First-principles data

Within r2SCAN+rVV10, one Sn atom on substrate-free monolayer 1H-MoTe2 with one vacant Mo site (adsorption geometry, 62-atom sheet under periodic boundary conditions) is found to have a HOMO energy referenced to vacuum at the atom-bearing face of -4.83 eV and an E_LUMO − E_vac (atom side) of -4.41 eV.